Calculated properties

interstitial H near the interface of SiO2 on Si(110), 4.4 Å into the amorphous SiO2 from interface 1, bonded to 1 O at charge +1, bonded to 1 Si at charge -1 by hybrid DFT (HSE06) (remark: one site in one model; shallow levels aren't counted; its rebonding leaves an atom further out short of a bond; its depth differs with its charge) => stable charge state at the Si VBM 1 e, stable charge state with the Fermi level at the conduction band minimum of Si -1 e